Crystal & Space group & Theory & Energy of mixing from Cu2HgSiTe4 and Cu2HgSiS4 in the I-42m structure [meV/atom] \\
\hline
monoclinic Cu2HgSiTe3S & Cm & DFT-r2SCAN & 23.85 \\